Calculated properties

| Crystal | Symmetry | Case | Method | Remark | Result |
|---|---|---|---|---|---|
| Ge$_3$Si$_4$ | Imm2 | B at the Si position (B$_{\mathrm{Si}}$) (site 6 of 8), site fraction 1/16 | PET-OMAD-S (machine-learned potential) | - | substitution energy 0.52 eV |
| InGa$_4$P$_4$Sb | Cm | neutral In antisite on the P site (In$_{\mathrm{P}}$) (site 2 of 4), supercell size: 30 atoms, reference: pure elements | PET-OMat-S (machine-learned potential) | - | formation energy E$_f$ 2.46 eV |
| In$_2$PSb | P3m1 | - | DFT-PBE | without LO-TO splitting | top zone-centre optical mode 280 cm^-1 |
| HfZrTiN$_3$ | I4mm | neutral Hf antisite on the Ti site (Hf$_{\mathrm{Ti}}$), supercell size: 30 atoms, reference: pure elements | MACE-MPA-0 (machine-learned potential) | - | formation energy E$_f$ -0.33 eV |
| gold(I) iodide (AuI) | P4$_2$/ncm | freestanding sheet, 2-layer | r²SCAN+rVV10 | - | electron affinity 3.33 eV |
| In4P3As | Amm2 | neutral As vacancy, 32-atom cell, from the pure elements | DFT-PBE | doubtful: it includes the strain energy of another functional's geometry | formation energy E$_f$ 2.02 eV |
| (11-20)-oriented Nb$_3$VN$_4$ surface | P-6m2 | 7.3 Å thick film | DFT-r2SCAN | - | density of states within about 0.2 eV of the Fermi energy 0.444 states/eV per atom |
| TaNbC | P3m1 | (11-20) surface, 6.2 Å film | DFT-r2SCAN | - | density of states within about 0.2 eV of the Fermi energy 0.853 states/eV per atom |
| Al$_2$TaNbO$_8$ | Cm | - | DFT-PBE | doubtful | m$_h$* (harmonic average over directions) 1.240 m0 |
| La$_2$ScAlO$_6$ | R-3 | - | DFT-PBEsol | - | volume per atom 11.9 Å³ per atom |
| Si2CGe | P3m1 | - | DFT-PBEsol | - | unit cell dimension a 3.412 angstrom; length of lattice vector c 5.976 angstrom; ρ$_{calc}$ 3.882 g/cm^3; average nearest-neighbour interatomic distance 2.036 angstrom; shortest nearest-neighbor distance 1.910 angstrom |
| Ni3Al2Sb2 | Cm | - | PET-OMat-S (machine-learned potential) | - | lowest ω$_{opt}$(Γ) (< 0 if imaginary) 102.2 cm^-1 |